DFT results

## monoclinic As$_2$Se$_3$, Cl interstitial
hybrid DFT (HSE06) results
remark: the guest may have taken a host atom's site; this charge state isn't settled
nearest-neighbour Cl–As distance, charge state +3: 2.24 Å